Simulation summary

a-SiBCN containing 8 at.% H (Si28B24N54C8H10 cell), reaction Si-N + H2O → Si-OH + H-N of one molecule with one Si-N bond, lowest located in a site search for this bond type / r²SCAN on r²SCAN+rVV10 geometries (remark: barely checked against measurements; the glass is a bond-switching model; this glass's gap and easiest reactions may be those of defects; probably about 0.2 eV too low, to judge by coupled cluster on molecules; the molecule may have easier ways to react) / ΔE‡ (relative to the separated gas molecule and glass) -0.44 eV
amorphous gallium-zinc oxide (1:2 Ga:Zn), O atom (bonded to 1 Ga and 2 Zn; 3.64 Å from the defect) at interstitial H (charge +1; as a hydroxyl; nearest metals Ga at 2.4 Å, Zn at 2.5 Å, Zn at 2.6 Å, Ga at 2.8 Å and Zn at 3.1 Å) / DFT-r2SCAN (remark: not checked against measurements; a learned potential made the glass; without the cell's charged background, about 0.2 eV higher per unit of positive charge; with the core hole its sign may differ) / initial-state oxygen 1s core-electron binding energy minus its mean value in the film without defects -0.24 eV / O 1s binding energy shift without final-state effects, relative to the same atom in the absence of the defect 0.15 eV